Calculated properties

compound, symmetry, case, method, remark, principal ⁷⁵As hyperfine value (smallest in size) [MHz], principal ⁷⁵As hyperfine value (middle in size) [MHz], principal ⁷⁵As hyperfine value (largest in size) [MHz]
zinc-blende GaAs, F-43m, "Ir on Ga's site, charge 0, spin 1, about Cs symmetry, nucleus: As with 1 Ir at 2.41 Å and 3 Ga at 2.46 to 2.47 Å, 2.41 Å from the atom with the most spin", hybrid DFT (HSE06), the ground state is unsure; the isotropic part lacks core polarization; in a test radical the isotropic part was over 25% off the all-electron value, 88.6, 94.6, 146